Computed values

formula  space group  case  method  remark  result
monoclinic Ge2BiSbS5  #8  -  LDA  -  mean atomic volume 22.7 Å³/atom
NbWSe4  P-3m1  As substituting for Se (site 4 of 4), 1 in 24  PBE+rVV10L  doubtful: it includes the strain energy of another functional's geometry  substitution energy 1.61 eV
monoclinic W2Mo2S7Se  #8  substitutional Sb on the S site (Sb_S) (site 4 of 7), 1/14 substitution  PBE  doubtful: it includes the strain energy of another functional's geometry  substitution energy 2.74 eV
hexagonal Sr4PtAu3As4  #194  neutral interstitial O (O_i), 24-atom cell, chemical potentials of the pure elements  LDA  doubtful: it includes the strain energy of another functional's geometry  energy of formation -2.94 eV
tetragonal ordered CsBr0.5I0.5  #123  -  PBEsol  -  length of lattice vector a 4.378 Å; length of lattice vector c 8.777 Å; calculated density 4.665 g/cm3; average nearest-neighbor distance 3.762 Å; average nearest-neighbor distance around Cs (CN = 14) 4.047 Å
tetragonal silver indium selenide(100) slab  #129  film thickness 3.9 Å  r2SCAN  -  γ_surf 0.12 J/m²
monoclinic ordered Ge0.5Si2.5N4  #6  neutral vacancy on the Si sublattice (V_Si) (site 2 of 5), 28-site supercell  r2SCAN  doubtful  total magnetization of the cell 4 μ_B
hexagonal HfMoN2(11-20) slab  #187  film thickness 9.0 Å  PBEsol  -  average nearest-neighbor distance 2.040 Å; separation of the film's two opposite outermost atomic planes 7.671 Å; shortest interatomic distance 1.996 Å
trigonal diiron silicide(10-10) slab  #164  film thickness 13.6 Å  PBE  -  average nearest-neighbor distance 2.373 Å; separation of the film's two opposite outermost atomic planes 12.54 Å; shortest interatomic distance 2.345 Å
rhombohedral LaYAl2O6  #155  substitutional Cd on the Al site (Cd_Al), 1/8 substitution  PBEsol  -  total magnetization of the cell 1 μ_B; largest atomic spin magnetic moment 0.119 μ_B
LN-type zinc metastannate(11-20) slab  -  film thickness 10.7 Å  PBE  -  electron affinity χ 6.14 eV
SrZrTe6  Amm2  sheet, 1 layer  PBE+D3(BJ)  doubtful  cleaving energy 0.55 J/m²
iron  -  slab cut parallel to the (0001) plane, around 10 angstroms thick, outermost iron swapped out for cobalt  PBEsol  doubtful  average nearest-neighbor distance 2.397 Å; thickness between the outermost atoms 7.787 Å; minimum distance d_min from a substitution site to any atom in the rest of the slab 2.395 Å
Ta2NbVO10  Pm  -  PBEsol  -  mh* (harmonic average over directions) 2.455 m_e; ΔH_mix relative to TaVO5 (Pmn21) and TaNbO5 (Pmn21) 2.549 meV per atom
tetragonal NaLuO2(001) slab  #141  film thickness 7.5 Å  PBE  -  IP 4.37 eV
Rh3Te4  C2/m  (001) surface, 11.9 Å film  PBEsol  -  γ_surf 1.16 J/m²
Ta2VN3  P-62m  (10-11) surface, 9.6 Å film  LDA  -  DOS near EF (about ±0.2 eV) 0.424 states/eV per atom
orthorhombic GaAl5As6  #25  -  LDA  doubtful: it includes the strain energy of another functional's geometry  formation energy from the elements -0.43 eV per atom
zirconium carbosulfide MAX phase  -  neutral antisite Zr on the C sublattice (Zr_C), 32-site supercell  r2SCAN  -  average outward displacement of the defect's nearest neighbors 0.157 Å; maximum change in position of a host atom 0.387 Å
ordered HfSe0.5S1.5  -  free-standing 2D crystal  PBE  -  IP 6.03 eV
GaGeTe  R-3m  -  HSE06  -  computed energy band gap 0.67 eV
rhombohedral Sc3AlO6  #146  -  r2SCAN+rVV10  doubtful: it includes the strain energy of another functional's geometry  formation energy from the elements -3.75 eV per atom
trigonal ordered In0.5Ga0.5N(11-20) slab  #156  film thickness 5.0 Å  PBEsol  -  IP 5.34 eV
rhombohedral Zn2PI  #160  free-standing 2D crystal, 2-layer  PBE+D3  doubtful  electron affinity χ 3.43 eV